## orthorhombic Ca-Zn-Ga compound Ca₃ZnGa₂ (Cmmm)
r2SCAN results
plasma frequency: 5.99 eV
rms Fermi velocity: 8.30 ×10⁵ m/s
resistivity times mean free path: 11.8 ×10⁻¹⁶ Ω m²
lowest plasma frequency: 5.89 eV
highest plasma frequency: 6.06 eV
resistivity times mean free path along best axis: 11.5 ×10⁻¹⁶ Ω m²

## hexagonal AuZr₄C₂S (P-6m2)
r2SCAN results
colour CIELAB (L*): 70
colour CIELAB (a*): 4
colour CIELAB (b*): 1
colour CIELAB (C*): 4

## tetragonal strontium fluoride (Sr₄F₉) (I4/mmm)
r2SCAN results
mean electron effective mass: 8.10 electron masses

## HoZnSn2 (P4/nmm)
r2SCAN results
field gradient Vzz (Zn): -1.62 ×10²¹ V/m²
field gradient's asymmetry (Zn): 0.00
quadrupole coupling size (Zn): 4.79 MHz
highest NQR line (Zn): 1.44 MHz

## c-Zr₃N₄ (I-43d)
r2SCAN results
electrons per atom (filled shells, Zr 4d): 2.1
band centre from the valence band top (filled shells, Zr 4d): -3.53 eV
electrons per atom (filled shells, N 2p): 4.1
band centre from the valence band top (filled shells, N 2p): -3.05 eV

## monoclinic rubidium plutonium iodide (RbPuI₆) (C2/m)
r2SCAN+rVV10 results
net magnetic moment: 0.00 μB per atom

## CdTi₂C MAX phase
r2SCAN results
unscreened plasma energy of free electrons: 4.18 eV
least unscreened plasma energy over polarisations: 2.00 eV
lowest plasmon: 12.45 eV
sunlight absorbed by an opaque piece: 48 %
daylight through a 10 nm film: 34 %
width of hyperbolic range: 0.00 eV

## Cu10Mn2Sb4S13 (I-42m)
r2SCAN results
mean electron effective mass: 0.91 electron masses

## NpOBr4 (I4/m)
r2SCAN+rVV10 results
largest spin moment within a sphere: 1.26 μB

## tetragonal Nb-Mo-Rh compound Nb₂MoRh₉ (P4/mmm)
r2SCAN results
permittivity at 633 nm (ε1): 4.8
permittivity at 633 nm (ε2): 52

## Cs4La3PuO8 (R-3m)
r2SCAN results
site moments (Pu): 4.40 μB

## ScRu2Sn2 (Pmmn)
r2SCAN results
interband ε2 (0.5 eV): 58
interband ε2 (0.75 eV): 45
interband ε2 (1 eV): 29
interband ε2 (1.25 eV): 22
interband ε2 (1.5 eV): 18
interband ε2 (2 eV): 16